Calculated properties

1. Li2Mn3F12 (Cmm2): r²SCAN+U volumetric mass density 3.46 g cm⁻³, energy above the convex hull of competing phases 48 meV/atom
2. AgAl2Cl7 (C2): r²SCAN+rVV10 volumetric mass density 2.42 g cm⁻³, energy above the convex hull of competing phases 55 meV/atom, cohesion energy 3.55 eV atom⁻¹
3. MgV2O3 (P63/mmc): r²SCAN+U volumetric mass density 4.92 g cm⁻³, energy above the convex hull of competing phases 16 meV/atom
4. MgCd (P-6m2), treated as non-magnetic: r²SCAN volumetric mass density 5.29 g cm⁻³, cohesion energy 1.45 eV atom⁻¹, N(EF) 0.30 per eV per atom
5. K2RhS2 (Immm): HSE volumetric mass density 3.33 g cm⁻³
6. K2LiGaP2 (Ibam): GGA-PBE volumetric mass density 2.53 g cm⁻³, energy above the convex hull of competing phases -54 meV/atom, cohesion energy 2.72 eV atom⁻¹
7. KSrMo2O6 (I-4m2): r²SCAN+U volumetric mass density 5.47 g cm⁻³
8. K2FeSiO4 (I-4): r²SCAN+U volumetric mass density 3.12 g cm⁻³, energy above the convex hull of competing phases 31 meV/atom